First-principles data

Crystal, System, Theory, Remark, W-N distance at the transition state (a bond that the reaction breaks) [Å], Lower bound on the transition state's imaginary frequency [cm-1]
TiN(100) clean surface, "reaction W(NtBu)2(NMe2)2 → W(NtBu)2(NMe2)* + NMe2* (dissociative adsorption), 1.16 nm² cell", r2SCAN+rVV10, crowded by its periodic images, 3.35, 182